DFT results

1. non-crystalline InGaZnO$_{4}$, O atom (bonded to 1 In and 3 Zn at 1.94 to 2.33 Å), defect-free, quenched sample 1: LAK on r2SCAN geometries (remark: such values missed their lab check; a learned potential made the glass) electric quadrupole coupling constant C_Q of the O-17 nucleus 3.50 MHz